DFT results

## amorphous ternary oxide containing indium and gallium in a mole ratio of 1 to 5, O atom (bonded to 1 In and 2 Ga; 1.87 Å from the defect) at interstitial H (charge -1; as a hydroxyl; nearest metals Ga at 2.3 Å, Ga at 2.6 Å, In at 2.7 Å, Ga at 2.8 Å and Ga at 3.1 Å)
r²SCAN results
remark: not checked against measurements; a learned potential made the glass; metals trap two of the electrons, and in HSE06 such forms are almost never as stable as charge +1; without the cell's charged background, about 0.2 eV higher per unit of positive charge; with the core hole its sign may differ
initial-state O 1s binding energy relative to the average for oxygen in the defect-free film: -0.11 eV
O 1s binding energy shift in the initial-state approximation, relative to the same atom without the defect: 0.10 eV